| Compound | Space group | Functional | Result |
|---|---|---|---|
| NHF6 | R3m | r2SCAN+rVV10 | modulus of rigidity (G) 8 GPa; Young's modulus E 21 GPa |
| RbBiSb | C2/m | r²SCAN | ρ 5.33 g/cm^3; E_hull (compound itself excluded from the hull) 41 meV atom⁻¹; E_coh per atom 2.21 eV/atom |
| CaSiN2 | Pna21 | r²SCAN | maximum thickness-mode coupling k_t² for longitudinal bulk acoustic waves 2.7 %; largest d33 over all crystal orientations 7.1 pC/N; maximum longitudinal piezoelectric stress coefficient 0.92 C/m²; maximum effective transverse piezoelectric coefficient e31,f 1.31 C/m²; highest longitudinal piezoelectric g constant 56.7 mV m/N; highest thin-film figure of merit for energy harvesting (e31,f²/ε) 14.9 GPa |
| Cu14ZnSi4(100) | I-42d | r²SCAN | surface energy σ 1.55 J m-2 |